Calculated properties

1. amorphous Al2O3 with 7.2 OH per nm², reaction Ru(dmbd)(CO)3 → Ru(dmbd)(CO)2* + CO (Ru(dmbd)(CO)3 = tricarbonyl(2,3-dimethylbutadiene)ruthenium), 1.11 nm² cell: r2SCAN+rVV10 (remark: one patch of a glass that a learned potential made; the slab has a lower form) Ru–O separation at the saddle point for the bond that forms 2.77 angstrom, Ru–C separation at the saddle point for the bond that breaks 2.76 angstrom, lower bound on the imaginary frequency of the transition state 139 cm⁻¹, ΔE_ZPE of the transition state with respect to the isolated reactants -0.01 eV